pristine AlN (101̄0) facet, surface N atom (bonded to 3 Al, and to C of the adsorbate; 0.2 Å above the adsorbate-free surface's top heavy atom) beside intact adsorbed acetylacetone (enol), at a coverage of 1.08/nm² / r2SCAN+rVV10 (remark: at best metastable, as a reacted form is lower) / min. N-Al bond distance: 1.93 Å / longest N-Al bond distance: 1.98 Å / length of the N-C bond to the adsorbed species: 1.46 Å